compound	space group	system	functional	remark	principal ¹⁷O hyperfine value (smallest in size) [MHz]	principal ¹⁷O hyperfine value (middle in size) [MHz]	principal ¹⁷O hyperfine value (largest in size) [MHz]	core-polarization part of the isotropic ¹⁷O hyperfine coupling [MHz]
hafnium dioxide	Pca2₁	Al_Hf, charge +1, spin 1, about C1 symmetry, nucleus: O with 3 Hf at 2.00 to 2.22 Å, 2.67 Å from the atom with the most spin	DFT-HSE06	a lower, rearranged state exists; the electron may be partly the host's own	-0.55	-0.66	-14.3	3.76
α-quartz SiO2	P3221	B on Si's site next to B on Si's site, charge -1, spin 1/2, about C1 symmetry, nucleus: O with 2 B at 1.59 to 1.61 Å, with the most spin	DFT-HSE06	-	70.6	72.7	-333	113